At the DFT-PBEsol level, an atomic I adsorbate on the (111)-oriented surface of Cu (space group Fm-3m) (non-reconstructed (557) slab, terraces 12.4 Å across, I at the (100)-type close-packed step, line density 1/(7.6 Å), I–Cu bonds: 2 to the step edge, 2 to the step foot, 1 to the terrace) (remark: converged only to about 0.04 eV) shows a change in work function (Φ − Φ_clean) of -0.09 eV.
According to DFT-PBEsol, the solute Sn on the (110) surface of W (space group Im-3m) (unreconstructed, with the step along [1-11], on the vicinal (5 4 -1) surface with terraces 11.6 Å wide, one Sn per 8.2 Å of step, with Sn in place of a step-edge W atom) (remark: converged only to about 0.04 eV) has a change in work function (Φ − Φ_clean) of -0.02 eV.
At the DFT-PBEsol level, the Ga impurity on the (110) surface of Mo (space group Im-3m) (substitutional Ga on a step-edge Mo site of unreconstructed vicinal (5 4 -1), 11.5 Å wide terraces, one Ga every 8.1 Å along the [1-11] step direction) (remark: converged only to about 0.04 eV) shows a change in work function (Φ − Φ_clean) of -0.01 eV.